DD-PBE0 on HSE06 geometries predicts that an Al vacancy next to a substitutional Hf impurity at the Al site in 2H-AlN (charge -1, spin 1/2, about C1 symmetry, nucleus: Al with 4 N at 1.88 to 1.90 Å, 4.6 Å from the atom with the most spin) has an e²qQ/h of ²⁷Al of 1.87 MHz and a Voronoi spin population of the atom of 0.004 electrons. r²SCAN on HSE06 geometries predicts that a substitutional La impurity at the Al site next to a substitutional C impurity at the Al site in α-Al₂O₃ (charge +2, spin 1/2, about C1 symmetry, nucleus: Al with 5 O at 1.79 to 1.97 Å, 2.69 Å from the atom with the most spin) has an e²qQ/h of ²⁷Al of 6.62 MHz and a Voronoi spin population of the atom of -0.004 electrons.